r2SCAN gives MnSbS2Cl (010) [Pnma] (film thickness 5.7 Å) (remark: not the ground state) a mean distance to the nearest neighbour of 2.402 Å, a distance between the film's outermost nuclei of 3.882 Å and a shortest distance between two atoms of 2.288 Å. HISS gives Ag_Ni (site 2 of 6) in Fe3Co2PtNi6 [P3m1] (16.7% Ag doping) (remark: doubtful: the cell isn't fully relaxed) a density of states within about 0.4 eV of the Fermi level of 0.311 states/eV per atom, a spin polarisation near the Fermi level of -28.93 %, a net spin moment of the cell of 19.15 μB and a largest spin moment on one atom of 3.531 μB. r2SCAN+D3(BJ) gives an atomically thin sheet of PdF4 [Cmce] (N = 2 layers) a theoretical band gap of 0.00 eV. PBEsol predicts that Cr substituting for Fe (site 4 of 4) in Fe13Ge3 [Pm-3m] (3.85% Cr) (remark: doubtful) has a density of states within about 0.4 eV of the Fermi level of 0.935 states/eV per atom, a spin polarisation near the Fermi level of 2.30 %, a net spin moment of the cell of 44.38 μB and a largest spin moment on one atom of 2.449 μB. DD-RSH-CAM gives Bi substituting for Cd in Ag2CdGeS4 [Pmn21] (1 in 4) (remark: doubtful) a theoretical widest gap near the Fermi level of 1.196 eV. Experimentally, undoped Ag2CdGeS4 (orthorhombic) has a band gap of 2.32 eV. r2SCAN predicts that CaZn3Al (100) [I4mm] (film thickness 10.4 Å) has a work function of 3.81 eV. ωB97X gives Se_Cl (site 2 of 2) in RbCl [R3m] (1 out of 14) a theoretical gap between filled and empty levels of 6.623 eV and a net spin moment of the cell of 1 μB. HSE06 predicts that Te_Se in Pd5InSe [P4/mmm] (1 out of 4) (remark: doubtful: it includes the strain energy of another functional's geometry) has a substitution energy of -0.34 eV.